Calculated properties

BiY2O5 [P21/c, monoclinic], without spin polarization by r2SCAN+rVV10 => volumetric mass density 6.75 g cm⁻³, cohesive energy per atom 6.09 eV/atom
TaTi3C4 [P4/mmm, tetragonal] by r²SCAN => total magnetic moment per atom 0.00 μ_B/atom
CdZn2TeSe2 [Cc], (010) surface by r2SCAN+rVV10 => E_surf 0.45 J/m^2
MnMo [Pm-3m, cubic], double counting: fixed, bands: r2scan, kelvin: 600 by r2SCAN+DMFT at 600 K with a fixed double counting, paramagnetic => band gap of the paramagnetic state from DMFT 0.0 eV, DMFT mass enhancement 1.44, DMFT Sommerfeld coefficient Cel/T per formula unit 9.5 mJ/(mol K²), largest long-lived local moment along one axis in paramagnetic DMFT 0.62 μ_B, maximum instantaneous local moment along a single axis (DMFT) 1.96 μ_B
NH4CuF3 [Fdd2, orthorhombic], (110) face by r2SCAN+rVV10 => E_surf 0.38 J/m^2
MnV3O [P4/mmm, tetragonal] by r²SCAN => formation energy from the elements -0.81 eV/atom
Sc3Sr3Sb4 [Cm, monoclinic] by r²SCAN (remark: the magnetic order is undecided) => total magnetic moment per atom 0.10 μ_B/atom
MoFe2O6 [Pbcn, orthorhombic] by r2SCAN+U => maximum local magnetic moment 3.76 μ_B, saturation magnetisation μ_0M_s 0.00 T, energy gain of the FM state over the most stable alternative spin configuration -199.8 meV per magnetic atom
SrNi4O8 [R-3m] by r2SCAN+U => volumetric mass density 4.50 g cm⁻³, E_hull (compound itself excluded from the hull) 38 meV/atom
HfSc2N [C2/m, monoclinic] by r²SCAN (remark: the magnetic order is undecided) => total magnetic moment per atom 0.11 μ_B/atom
In2Ni2O5 [C2/m, monoclinic] by r2SCAN+U => average volume per atom 11.6 Å³/atom
InCuAsO5 [P42/m, tetragonal] by r2SCAN+rVV10 => formation energy from the elements -1.36 eV/atom
Sm2MoMn3Ge4 [Pm] by r²SCAN (remark: 4f moments left out; the magnetic order is undecided) => total magnetic moment per atom 0.00 μ_B/atom
Ni3MoTi4 [Pmm2, orthorhombic] by r²SCAN => formation energy from the elements -0.17 eV/atom
Al4CrC4 [P63/mmc, hexagonal], double counting: fixed, bands: r2scan, kelvin: 600 by r2SCAN+DMFT at 600 K with a fixed double counting => magnetic-ion share of the DMFT DOS at the gap edge where that share is smaller (0 if gapless or if a wide band sets the gap) 0.00 %
Pd4CoBa [P-6m2, hexagonal], (11-21) face by GGA-PBEsol => E_surf 1.30 J/m^2